Compound, Space group, Case, Theory, Remark, Result
orthorhombic Nb3AsP2, Fdd2, "(100) surface plane, 7.1 Å film", HSE06, doubtful, calculated lowest direct bandgap 0.560 eV
rhombohedral barium fluosilicate, R-3m, "(11-20) surface plane, 10.8 Å film", HSEsol+SOC, doubtful: it includes the strain energy of another functional's geometry, surface energy γ 0.3 J m-2
tetragonal Y2Sc4Ge3O2, I4/mmm, "neutral Ge vacancy defect (9-fold site), 33-atom cell, from the pure elements", r2SCAN, -, ΔEf 3.6 eV
tetragonal intermetallic Ti2Pt, I4/mmm, "(100) surface plane, 7.8 Å film", MS-PBEl, doubtful: it includes the strain energy of another functional's geometry, surface energy γ 2.4 J m-2